Simulation summary

According to DFT (r2SCAN), the Mg_In–Si_In center in zinc blende InP (F-43m, No. 216) (charge 0, Cs symmetry, local vibrational mode: the 12th highest of 12 found about its light atoms, in a phonon gap) (remark: further local modes may be missing) has a mode KE fraction on one P at 2.51 Å from defect Mg (lower of 2 values) of 0.02 and a tilt of the defect Mg atom's oscillation direction away from ⟨100⟩ of 20 deg.
According to DFT (r2SCAN), the Al_Ga–Si_Ga center in wurtzite GaN (charge +1, Cs symmetry, local vibrational mode: the highest of 9 found about its light atoms, mainly a stretch of N-Si) (remark: further local modes may be missing; may lie within the host's longitudinal optical band) has a squared amplitude of the normalised mass-weighted eigenvector on one N atom at a distance of 1.78 Å from the defect Si of 0.58, a KE(defect Si)/KE(mode) of 0.21 and an angle between the c axis and the displacement of the defect Si atom of 75 deg.
At the DFT (r2SCAN) level, interstitial O next to interstitial O in cubic Y2O3 (Ia-3) (charge -2, C1 symmetry, local vibrational mode: the 2nd highest of 4) (remark: may lie within the host's longitudinal optical band) shows a mode kinetic energy fraction on O at 2.59 Å from the defect's O of 0.30, a fraction of the mode's kinetic energy on the defect O atom nearest to Y of 0.23, a mode kinetic energy fraction on O at 2.64 Å from the defect's O of 0.09, a mode kinetic energy fraction on O at 2.63 Å from the defect's O of 0.09, a mode kinetic energy fraction on O at 2.69 Å from the defect's O of 0.05 and an angle between ⟨110⟩ and the displacement of the defect O atom closest to Y of 7 deg.
At the DFT (r2SCAN) level, C on S's site next to C on S's site in 2H-MoS2 (P63/mmc) (2H polytype, at the measured lattice, charge 0, D3h symmetry, local vibrational mode: the 3rd highest of 5, shared by the defect's C and C, 2-fold degenerate) shows a fraction of the mode's kinetic energy on the other of the two defect C atoms of 0.50 and a fractional contribution of one of the defect's two carbon atoms to the kinetic energy of the mode of 0.49.